Computed values

crystal & symmetry & system & experiment & method & remark & specific surface energy [J/m²] \\
\hline
LuGaO3 & C2/m & (001) surface, 6.0 Å film & - & DFT (r2SCAN) & - & 1.55 \\
(110)-oriented C₃NbTaTi surface & I4mm, No. 107 & 4.4 Å film & - & r2SCAN+rVV10 & doubtful: it includes the strain energy of another functional's geometry & 2.09 \\
4H-Ag & P63/mmc & (0001) surface, 16.5 Å film & Ag (Fm-3m): mean surface energy 1.14 J/m² (crystal-vapour) & PBE+rVV10L & - & 1.01 \\
lautite (AsCuS) & - & (010) slab, 5.6 Å film & - & DFT-PBEsol & - & 0.50 \\
Ga6AsP2Sb3 & P31m & (10-10) surface, 12.5 Å film & - & DFT-PBE & - & 0.34 \\
(112̄0)-oriented AgAuBa₂Bi₂ surface & P6̄m2, No. 187 & 7.5 Å film & - & DFT-PBEsol & doubtful: it includes the strain energy of another functional's geometry & 0.77 \\
(100)-oriented SiSn surface & I4̄m2, No. 119 & 16.1 Å film & - & SevenNet-0 (machine-learned potential) & - & 0.25 \\
PdPb2 & I4/mcm & (101) surface, 6.7 Å film & - & DFT (LDA) & - & 0.83 \\
(111)-oriented antifluorite K₂S surface & - & 12.9 Å film & - & DFT-PBE & - & 0.17 \\
Co & Fm-3m & (111) surface, 4.0 Å film & Co (Fm-3m): mean surface energy 2.282 J/m² (high temperature, near melting point) & MEAM (force field) & - & 1.90 \\
(101̄0)-oriented CoPd surface & R3̄m, No. 166 & 5.3 Å film & - & MEAM (force field) & - & 2.00 \\
(112̄0)-oriented wurtzite InN surface & P6₃mc, No. 186 & 3.6 Å film & - & PBE+D3(BJ) & doubtful: it includes the strain energy of another functional's geometry & 1.35 \\